First-principles data

Formula & Symmetry & System & Functional & Remark & Result \\
\hline
alpha-quartz SiO$_2$ & #154 & pair made of a gallium-for-silicon substitution and a sulfur-for-oxygen substitution, charge +2, spin 1/2, about C1 symmetry, nucleus: O with 2 Si at 1.60 to 1.64 Å, 2.99 Å from the atom with the most spin & HSE06 & - & principal ¹⁷O hyperfine value (smallest in size) -8.13 MHz; principal ¹⁷O hyperfine value (middle in size) -8.25 MHz; principal ¹⁷O hyperfine value (largest in size) -14.3 MHz; core-polarization part of the isotropic ¹⁷O hyperfine coupling 1.19 MHz \\
van der Waals heterostructure of monolayer PtSe$_2$ on polar monolayer In$_2$Te$_3$ (α-In$_2$Se$_3$ structure) & - & 2×2 on √3×√3 cells, rotated by 30°, the polar layer strained to fit, the polar layer's dipole away from PtSe2, which lies on its sixfold side & HSE06 on r2SCAN+rVV10 geometries & not checked against measurements & valence band maximum relative to the vacuum above (at 0.40 of the way from Γ to K in the supercell's folded zone) -5.920 eV; share of the valence band maximum on layer 1 from the bottom 100 %; share of the valence band maximum on layer 2 from the bottom 0.00 %; conduction band minimum relative to the vacuum above (at M in the supercell's folded zone) -4.728 eV; share of the conduction band minimum on layer 1 from the bottom 92 %; share of the conduction band minimum on layer 2 from the bottom 8 % \\
Si(100)-(2×1), with one H on each dimer atom & - & band of the bend of SiH bonded to three Si (4 modes per cell) at the reacting site after the step Si-H* + CoCp2 → Si-C5H5* + CoH(C5H5), 1.2 nm² cell & PBEsol & the product may have lower forms & harmonic wavenumber (intensity-weighted mean) 588 cm-1 \\
alpha-GaN & - & pair made of an indium-for-gallium substitution and a fluorine interstitial defect, charge 0, spin 1/2, about C1 symmetry, nucleus: In with 4 N at 2.12 to 2.14 Å, part of the defect, 3.44 Å from the atom with the most spin & PBEsol on HSE06 geometries & this charge is never the stable one; the isotropic part lacks core polarization & isotropic ¹¹⁵In hyperfine coupling a -1.14 MHz; axial ¹¹⁵In hyperfine coupling b (A∥ = a + 2b) 0.22 MHz \\
F-bearing amorphous Al$_2$O$_3$, rearranged & - & one impact of a neutral 35 eV Ar atom, incident along the normal, on a line that passes 1.32 Å from F 0.7 Å above the top and 1.45 Å from Al 0.5 Å below the top, slab at 0 K, depths below the host's highest atom, negative above it & r2SCAN molecular dynamics & one trajectory, not a mean; a learned potential made the glass & kinetic energy of the slab (at 1 fs) 0.00 eV; kinetic energy of the slab (at 6 fs) 0.00 eV; kinetic energy of the slab (at 11 fs) 0.03 eV; kinetic energy of the slab (at 16.1 fs) 0.76 eV; kinetic energy of the slab (at 21.4 fs) 4.51 eV; kinetic energy of the slab (at 27.1 fs) 7.31 eV \\
layered hexagonal phase of AlN with a dysprosium cation fraction of 25%, constrained to stay flat & - & stress-free, one quasi-random Al36Dy12N48 cell & LDA & not checked against measurements & energy relative to the wurtzite phase 206.5 meV per formula unit \\
N(CH$_3$)$_2$-precovered (3.9 nm⁻²), Si-terminated TaSi$_2$(10-12) with adsorbed SiH$_3$CH$_3$ & - & 1.53 nm² cell & RPBE//rev-vdW-DF2 & the same calculation in rev-vdW-DF2 missed its lab check on clean surfaces; an adsorbed state may be short-lived & adsorption energy (negative if bound) 0.20 eV \\
cubic HfC & #225 & indium diffusing by the vacancy mechanism, on C's site, paired with a vacancy of C & RPBE on r2SCAN geometries & not checked against measurements; activation energies built on it missed their lab check & migration barrier (in all three dimensions) 3.41 eV; top of the highest hop in which the guest moves (above the lowest guest-vacancy pair) 2.18 eV \\
α-AlF$_3$(01-12) with one extra AlF$_3$ formula unit & - & reaction Al(dmae)* + 2 F* → AlF2(dmae)(g) (dmae = 2-dimethylaminoethoxide) at the added Al atom (originally bonded to 5 F), 1.92 nm² cell & RPBE//r2SCAN+rVV10 & not checked against measurements & desorption energy of the etch product 1.20 eV \\
clean GaAs(110) surface & - & reaction AsH2C(CH3)3(g) → AsHC(CH3)3* + H* (dissociative adsorption; AsHC(CH3)3 goes to the Ga atom and H to the As atom) at two top atoms that face each other across a trough (bare Ga and bare As), 1.35 nm² cell & r2SCAN+rVV10 & - & zero-point correction to the activation barrier (from the adsorbed state) -0.09 eV; zero-point correction to the transition-state energy (relative to the separated reactants) -0.07 eV; zero-point correction to the adsorption energy before reaction 0.02 eV; zero-point correction to the reaction energy (from the separated reactants to the product) -0.01 eV \\
sandwich of non-crystalline HfO$_2$ between tungsten (110) slabs enriched in oxygen by 6.2 atoms per nm² & - & O atom (bonded to 3 W at 2.06 to 2.35 Å and 1 Hf at 2.06 Å; 2.6 Å from the defect's centre; 1.4 Å outside the electrode's outer plane) at interstitial O (1.3 Å outside the electrode's outer plane) in a stack & PBEsol ΔSCF on r2SCAN geometries & atoms' shifts narrowly missed their lab check; one small model of the interface; the stack has a lower, rebuilt form; includes a wider rearrangement of the stack; the oxide's binding energies are probably too high & core-level O 1s binding energy (from the Fermi level, calibrated to one measured line) 531.49 eV \\
N on C's site with added H near the interface of SiO2 on the polar faces of 4H-SiC & - & 3.9 Å into the 4H-SiC from interface 1, the Si face, (0001), of 4H-SiC against SiO2 & HISS & one site in one model; the passivant doesn't stay bonded at the defect; its depth differs with its charge; not checked against measurements & binding energy (positive if bound) relative to a free H atom (Fermi level at the VBM of 4H-SiC) 1.55 eV \\
rhombohedral LaAlO$_3$ & #167 & scandium-for-aluminum substitution, net spin 1 μB at charge +1 and 0 μB at charge 0 & HSE06 & such energies were too low in their lab check & vertical emission energy if radiative (electron capture at charge +1) 4.17 eV; vertical photoionization energy (hole release from charge +1) 1.29 eV \\
reaction WOF4(g) + 2/3 CH3CH2OH(g) → W(s) + 1/3 CO2(g) + CO(g) + 4 HF(g) & - & - & ωB97M-V with measured sublimation enthalpies & this method missed its lab check & reaction enthalpy at 298 K 2.95 eV \\
bare Rh(111) surface & - & band of the symmetric Mo-O stretch of O bonded to Mo and Rh (one mode per cell) at the reacting site after the step MoO2Cl2 → MoO2Cl* + Cl*, 1.0 nm² cell & r2SCAN+rVV10 & the product may have lower forms & mean length of the stretching bonds 1.761 Å; Cartesian force constant between the bond's two atoms (along the bond) 31.4 eV/Å² \\
O_i near the a-Al$_2$O$_3$/a-InGaZnO$_4$ interface & - & 4.1 Å into the amorphous InGaZnO4 from interface 2, bonded to 1 Ga + 1 O + 1 Zn at charge 0, bonded to 1 Al + 2 In + 1 Zn at charge -2, Fermi level at the VBM of amorphous InGaZnO4, against O2 molecules & HSE06 & one site in one model; includes a wider rearrangement of the stack; not converged with the cell's size; its depth differs with its charge; not checked against measurements & formation energy (charge -2) 3.97 eV \\
clean m-HfO$_2$(-111) & - & O atom (bonded to C, and to Hf of the surface; O-C 1.29 Å, O-surface Hf 2.13 Å) of intact adsorbed CoCp(CO)2, coverage 0.76 per nm² & PBEsol ΔSCF on r2SCAN+rVV10 geometries & not checked against measurements & core-level O 1s binding-energy shift (relative to O bonded to C in gaseous CoCp(CO)2) -2.71 eV \\
amorphous Si2N2O with 1.7 NH2, 3.4 OH and 3.4 NH per nm² & - & etch step (*NH)(*O)Si(OH)2 + H2O(g) → (*NH)Si(OH)3 + *OH (H2O breaking the Si-O back bond, with a neighbouring group of the surface as the proton's relay; once the site has reacted with 1 H2O), at the Si that starts bonded to O at 1.62, O at 1.63, O at 1.66 and N at 1.71 Å, whose 1.66 Å bond breaks, 1.18 nm² cell & HSE06-D3(BJ)//r2SCAN+rVV10 & its edge-sharing tetrahedra may be unusually reactive; one patch of a glass that a learned potential made; one site of one small amorphous model; the surface is metastable, as it has a lower form & calculated gap of the thin slab with its surface states (with the products adsorbed) 4.99 eV \\
otherwise H-passivated C(111) diamond surface & - & reaction H(g) + CH3* → CH4(g) (abstraction by a radical) at a surface C atom, a neighbouring C bears H, 0.88 nm² cell & ωB97M-V//r2SCAN+rVV10 with a CCSD(T) cluster correction & r2SCAN+rVV10 missed its lab check on barriers & activation barrier (from the adsorbed state) 1.35 eV; transition-state energy (relative to the separated reactants) 1.33 eV; reverse barrier (from the adsorbed products) 2.42 eV \\
monoclinic ZrO2 & P21/c & C on O's site next to Sr on Zr's site, charge -2, on the O site with 4 Zr at 2.15 to 2.27 Å, atom: Sr with 6 O at 2.30 to 2.50 Å and 1 C at 2.54 Å, part of the defect & r2SCAN ΔSCF & such values missed their lab check, which had only other elements & core-level Sr 3d binding-energy shift (relative to Sr on Zr's site at charge -2) 0.27 eV; initial-state part of the Sr 3d shift (relative to Sr on Zr's site at charge -2) 0.37 eV; final-state (screening) part of the Sr 3d shift (relative to Sr on Zr's site at charge -2) -0.10 eV \\
boron segregated at the Rh(111)∥Ti(0001) coincidence interface & - & one solute atom per 1.00 nm², matched at 16:13 surface cells, rotated by 13.9°, Ti strained by 1.6% and 1.6% & PBEsol & not checked against measurements; an idealized interface, with no sites tried inside the Ti; a lower structure may exist & segregation energy from an interstitial site in bulk Rh (negative if bound) (most stable site) -0.30 eV \\
amorphous indium gallium zinc oxide with an atomic ratio of In:Ga:Zn = 1:3:2 & - & Zn atom (bonded to 4 O; 2.67 Å from the defect) at interstitial H (charge -1; as H on metal; nearest metals Zn at 1.6 Å, Ga at 1.9 Å, Ga at 2.7 Å, Zn at 2.7 Å and Zn at 3.6 Å) & r²SCAN & such values missed their lab check; a learned potential made the glass; usually not the lowest form at this charge; the sign means little, as η is near 1 & quadrupole coupling C_Q of ⁶⁷Zn -17.5 MHz; field-gradient asymmetry η 0.97 \\
1.3×10²¹ cm⁻³ Be-doped SiC (polytype 4H, P63mc, Si-site dopant fraction 2.78%) & - & periodic array of neutral dopants, site beside 4 C (hexagonal), at the undoped r2SCAN lattice, site symmetry 3m, no spin-orbit coupling & r²SCAN & the same calculation in HSE06 missed its lab check; another form is close in energy, and other methods may prefer it & optical effective mass (undoped host with as many holes in rigid bands) 1.13 m_e; unscreened plasma energy (undoped host with as many holes in rigid bands) 1.81 eV \\
ScAl7N8 & Cm & Pd on Al's site, an ordered alloy, on the 2a site with 4 N neighbours at a mean 1.91 Å, with the pure elements as reservoirs & rev-vdW-DF2 with HSE06 band edges & not checked against measurements & formation energy with Fermi level in mid gap 6.67 eV; most stable charge with Fermi level in mid gap -1 e \\